DFT results

orthorhombic Be2RbPH2 (Cmcm, No. 63) by r²SCAN -> d_NN(Be–H) 1.52 Å, d_NN(Be–P) 2.16 Å, d_NN(Rb–H) 3.13 Å